Calculated properties

crystal; symmetry; case; theory; calculated bandgap energy [eV]
cristobalite-type boron arsenate; I-4; (110)-plane biaxial strain: -1.2%; evGW0@r²SCAN; 8.4